Simulation summary

1. triclinic Cu8FeGa7O16 (space group P1): r2SCAN formation energy per atom -1.3 eV atom⁻¹
2. ErNbN2 (space group R-3m): r2SCAN formation energy per atom -1.6 eV atom⁻¹
3. K6OTe2 (space group Fm-3m): r2SCAN+rVV10 formation energy per atom -1.2 eV atom⁻¹
4. cubic BaF2 (space group Fm-3m): r2SCAN+rVV10 formation energy per atom -4.2 eV atom⁻¹; vs experiment: formation enthalpy = -1207.1 kJ/mol, or -4.1703 eV/atom (298 K)